Computed values

Q: What does r2SCAN meta-GGA give for CrC in Fm-3m, No. 225 ((110)-plane biaxial strain: +1.6%, cell clamped out of plane)?
A: The average DOS within approximately ±0.2 eV of the Fermi level is 0.441 states/eV per atom, the avg. Fermi velocity v_F is 2.645 10⁵ m/s, the DOS spin polarization near E_F is 74.16 %, the largest on-site spin moment is 2.087 μB, the strain energy E_s is 7.757 meV/atom and the average in-plane stress (tensile positive) is 8.771 GPa.

Q: What does r²SCAN+D3(BJ) give for InSb in P4/nmm, No. 129 (keeping the InBi lattice) (remark: doubtful)?
A: The average DOS within approximately ±0.2 eV of the Fermi level is 0.302 states/eV per atom and the avg. Fermi velocity v_F is 4.557 10⁵ m/s.

Q: What does r2SCAN meta-GGA give for Au3Cu5 in Cmmm (at 9 GPa)?
A: The average DOS within approximately ±0.2 eV of the Fermi level is 0.271 states/eV per atom.

Task: estimate the OFR2 result for Mo4W3Ta in Pmmm, No. 47 ((100) biaxial strain, ε = +0.75%).
Answer: average DOS within approximately ±0.2 eV of the Fermi level 0.530 states/eV per atom

Task: estimate the vdW-DF-cx result for CdSe in Fm-3m, No. 225.
Answer: average DOS within approximately ±0.2 eV of the Fermi level 0.304 states/eV per atom and avg. Fermi velocity v_F 3.842 10⁵ m/s

Q: What does vdW-DF3-opt1 give for InAu3Sb in P-6m2, No. 187?
A: The average DOS within approximately ±0.2 eV of the Fermi level is 0.492 states/eV per atom.

Task: estimate the TM result for B19 WIr in Pmma (-0.8% biaxial strain in the (001) plane).
Answer: average DOS within approximately ±0.2 eV of the Fermi level 0.619 states/eV per atom, avg. Fermi velocity v_F 5.755 10⁵ m/s, strain energy E_s 4.828 meV/atom and average in-plane stress (tensile positive) -6.287 GPa

Q: What does r²SCAN+SOC give for La6Al2O in Fm-3m (+1.5% uniaxial strain along [110])?
A: The average DOS within approximately ±0.2 eV of the Fermi level is 0.908 states/eV per atom, the strain energy E_s is 1.258 meV/atom and the σ (uniaxial, tension positive) is 0.931 GPa.

Q: What does rev-vdW-DF2 give for PdPt in P-6m2, No. 187?
A: The average DOS within approximately ±0.2 eV of the Fermi level is 2.089 states/eV per atom, the avg. Fermi velocity v_F is 2.674 10⁵ m/s and the ΔE relative to the CuPt-type structure is 49.83 meV/atom.

Task: estimate the r²SCAN+D4 result for LaO2 in I4/mmm (on the lattice of LaN2).
Answer: average DOS within approximately ±0.2 eV of the Fermi level 0.248 states/eV per atom and avg. Fermi velocity v_F 8.126 10⁵ m/s

Task: estimate the DFT (PBEsol) result for ordered Sn0.2Ge0.8 in Imma, No. 74 ((100)-plane biaxial strain: +2.4%, cell clamped out of plane).
Answer: average DOS within approximately ±0.2 eV of the Fermi level 0.092 states/eV per atom, strain energy E_s 12.27 meV/atom and average in-plane stress (tensile positive) 3.033 GPa

Task: estimate the HSE06 hybrid DFT result for Ir6TaZr in P4/mmm, No. 123.
Answer: average DOS within approximately ±0.2 eV of the Fermi level 0.327 states/eV per atom

Q: What does DFT (PBEsol) give for ordered Hf0.5Zr0.5W2 in F-43m, No. 216?
A: The average DOS within approximately ±0.2 eV of the Fermi level is 0.432 states/eV per atom, the isotropically averaged Drude plasma energy is 4.708 eV and the direction-averaged ρλ is 14.55 10⁻¹⁶ Ω m².

Q: What does HSE06 hybrid DFT give for Sn2AuPd2 in P-3m1, No. 164?
A: The average DOS within approximately ±0.2 eV of the Fermi level is 0.271 states/eV per atom.

Q: What does WC give for fcc Ca in Fm-3m?
A: The average DOS within approximately ±0.2 eV of the Fermi level is 1.283 states/eV per atom, the avg. Fermi velocity v_F is 3.768 10⁵ m/s, the isotropically averaged Drude plasma energy is 4.319 eV and the direction-averaged ρλ is 11.85 10⁻¹⁶ Ω m².

Q: What does DFT-LDA give for Pd2BaP2 in P4/mmm, No. 123 (keeping the CaPd2P2 lattice)?
A: The average DOS within approximately ±0.2 eV of the Fermi level is 0.302 states/eV per atom.